{"formula": "amorphous InGaZnO4 (cooled at 3 K/ps)", "case": "Zn atom (bonded to 4 O; 3.76 Å from the defect) at interstitial H (charge +1; as a hydroxyl; nearest metals Zn at 2.3 Å, Ga at 2.4 Å, In at 2.5 Å, In at 2.8 Å and Zn at 3.0 Å)", "xc": "HSE06 on r2SCAN geometries", "remark": "such values missed their lab check; a learned potential made the glass; includes a lasting rearrangement of the glass", "quadrupole coupling C_Q of ⁶⁷Zn [MHz]": -22.1}
{"formula": "amorphous InGaZnO_x (In/Ga/Zn molar ratio 2/1/1)", "case": "Zn atom (bonded to 4 O; 3.92 Å from the defect) at an O vacancy holding one H (charge -1; as H on metal; the missing O was bonded to 3 In and 1 Zn; nearest metals Zn at 1.8 Å, In at 2.2 Å, In at 2.7 Å, In at 2.8 Å and In at 3.4 Å)", "xc": "LAK on r2SCAN geometries", "remark": "such values missed their lab check; a learned potential made the glass; it may ionize in a larger cell; metals trap two of the electrons, and in HSE06 such forms are almost never as stable as charge +1", "quadrupole coupling C_Q of ⁶⁷Zn [MHz]": 13.6}
{"formula": "indium zinc oxide (amorphous, 1 In per 2 Zn)", "case": "Zn atom (bonded to 5 O; to 4 O without the defect; 3.99 Å from the defect) at an O vacancy holding one H (charge +1; as H on metal; the missing O was bonded to 2 In and 2 Zn; nearest metals Zn at 2.0 Å, Zn at 2.1 Å, In at 2.1 Å, In at 2.4 Å and Zn at 3.4 Å)", "xc": "HSE06 on r2SCAN geometries", "remark": "such values missed their lab check; a learned potential made the glass", "quadrupole coupling C_Q of ⁶⁷Zn [MHz]": -15.8}
{"formula": "amorphous InGaZnO_x (In/Ga/Zn molar ratio 5/1/6)", "case": "Zn atom (bonded to 4 O; 3.88 Å from the defect) at interstitial H (charge -1; as a hydroxyl; nearest metals Zn at 2.4 Å, Zn at 2.5 Å, Zn at 2.5 Å, Ga at 2.7 Å and In at 2.8 Å)", "xc": "LAK on r2SCAN geometries", "remark": "such values missed their lab check; a learned potential made the glass; it may ionize in a larger cell; metals trap two of the electrons, and in HSE06 such forms are almost never as stable as charge +1; includes a lasting rearrangement of the glass", "quadrupole coupling C_Q of ⁶⁷Zn [MHz]": -27.5}
{"formula": "amorphous InGaZnO_x (In/Ga/Zn molar ratio 1/3/2)", "case": "Zn atom (bonded to 4 O at 1.93 to 2.09 Å), pristine structure from quench run 1", "xc": "HSE06 on r2SCAN geometries", "remark": "such values missed their lab check; a learned potential made the glass; the sign means little, as η is near 1", "quadrupole coupling C_Q of ⁶⁷Zn [MHz]": 19.6}
{"formula": "amorphous In-Ga-Zn oxide (In:Ga:Zn = 2:1:2)", "case": "Zn atom (bonded to 4 O; 3.31 Å from the defect) at an O vacancy holding two H (charge 0; as two H on metals; the missing O was bonded to 3 In and 1 Ga; nearest metals Ga at 1.9 Å, In at 2.3 Å, In at 2.6 Å, In at 2.6 Å and Ga at 3.3 Å)", "xc": "LAK on r2SCAN geometries", "remark": "such values missed their lab check; a learned potential made the glass; the sign means little, as η is near 1", "quadrupole coupling C_Q of ⁶⁷Zn [MHz]": -18.3}
{"formula": "indium zinc oxide (amorphous, 1 In per 3 Zn)", "case": "Zn atom (bonded to 4 O; 3.40 Å from the defect) (the higher in coupling of 2 such) at an O vacancy (charge 0; the missing O was bonded to 1 In and 3 Zn; nearest metals Zn at 1.6 Å, Zn at 1.8 Å, In at 1.9 Å, Zn at 3.1 Å and Zn at 3.2 Å)", "xc": "HSE06 on r2SCAN geometries", "remark": "such values missed their lab check; a learned potential made the glass; it may ionize in a larger cell; the sign means little, as η is near 1", "quadrupole coupling C_Q of ⁶⁷Zn [MHz]": 17.2}
{"formula": "amorphous InGaZnO_x (In/Ga/Zn molar ratio 1/3/6)", "case": "Zn atom (bonded to 5 O at 1.93 to 2.43 Å), pristine structure from quench run 3", "xc": "r2SCAN with semicore states", "remark": "such values missed their lab check; a learned potential made the glass", "quadrupole coupling C_Q of ⁶⁷Zn [MHz]": -24.3}